bare tungsten(110), HfI4 adsorbed on a full inhibitor layer of aniline (bound by aniline → C6H6N* + ½ H2; 2.7 per nm²), lateral cell area 1.48 nm², under 10 Pa of gas | transition-state theory on optB88-vdW//r2SCAN+rVV10 (remark: not checked against measurements; with estimated vibrations) | log10 of the equilibrium fractional coverage by the intact molecule at 250 °C, ignoring reactions -5.5